First-principles data

DFT-PBE gives the (10$\bar{1}$0) surface of PtAu (R$\bar{3}$m, #166) (6.5 Å slab) a work function φ of 5.5 eV.
DFT-PBEsol predicts that the (11$\bar{2}$0) surface of wurtzite aluminum phosphide (9.7 Å slab) has a surface energy of 0.9 J/m^2.
optB88-vdW predicts that the N$_{\mathrm{C}}$ defect (site 2 of 3) in HfTaNbC$_{3}$ (Imm2, #44) (with 16.7% nitrogen) has a density of electronic states g(E) within roughly 0.4 eV on either side of the Fermi level of 0.272 states/eV per atom.
DFT-PBEsol gives the Ga$_{\mathrm{Al}}^{×}$ defect (site 3 of 3) in ordered Ga$_{0.625}$Al$_{0.375}$As (P3m1, #156) (48-atom supercell, elemental reference states) (remark: doubtful: it includes the strain energy of another functional's geometry) a formation energy E$_{f}$ of 0.3 eV.
DFT-r2SCAN predicts that Mn substituting for W in ThWB4 (Cmmm) (1 in 4) has a ΔE$_{sub}$ of 0.0 eV.
DFT-PBE predicts that the (1 1 0) surface of PtCuAl$_{4}$ (Cmme, #67) (4.5 Å slab) has a surface energy of 1.1 J/m^2.
DFT-PBEsol predicts that the (0 0 1) surface of ordered Hf$_{0.5}$Zr$_{0.5}$O$_{2}$ (P2$_{1}$/m, #11) (21.4 Å slab) (remark: doubtful: the cells may differ in a second way, such as a distortion that only some of them made, so their differences needn't come from the stated change) has a ⟨d$_{NN}$⟩ of 2.037 Å, a z$_{max}$ − z$_{min}$ of the slab's atomic positions of 20.45 Å and a minimum interatomic distance of 1.983 Å.
PBE0@PBE predicts that the (010) surface of α-PbO2-type GeO2 (Pbcn) (8.1 Å film) has an ionisation energy of 9.5 eV.
PBE0@PBE gives the (0 1 0) surface of Sr$_{2}$HfO$_{4}$ (Pbam, #55) (10.3 Å slab) an ionisation energy of 6.0 eV.
DFT-PBE gives RhSb$_{2}$Se$_{8}$ (P$\bar{1}$, #2) an average volume per atom of 25 Å^3/atom.
PBE0 predicts that CsLiCrO$_{4}$ (cesium lithium chromate) (F$\bar{4}$3m, #216) has a calculated direct band gap of 5.110 eV.
optB86b-vdW predicts that the (10$\bar{1}$0) surface of wurtzite zinc sulfide (9.8 Å slab) (remark: doubtful: it includes the strain energy of another functional's geometry) has a surface energy of 0.6 J/m^2.